When an F atom (bonded to C; one of 4 alike) of intact adsorbed hexafluoroacetylacetone (enol) on bare α-Al2O3(0001) (coverage 0.73 per nm²) is calculated with PBEsol ΔSCF on r²SCAN+rVV10 geometries (remark: not checked against measurements; at best metastable, as a reacted form is lower; a bond of the surface opens), the F 1s binding energy shift relative to F bonded to C in gas-phase hexafluoroacetylacetone (1.34 Å from its heavy neighbor) is -0.52 eV.